First-principles data

When wurtzite NH₄F (element: N) is calculated with the Bethe-Salpeter equation for an X-ray absorption spectrum (on r2SCAN's bands), the cross-section at the first peak of the N K edge by the Bethe-Salpeter equation is 5.75 Mb.
We ran the Bethe-Salpeter equation for an X-ray absorption spectrum (on r2SCAN's bands) on (NF₄)(BF₄) in P-43m and found that its cross-section at the first peak of the N K edge by the Bethe-Salpeter equation is 30.59 Mb.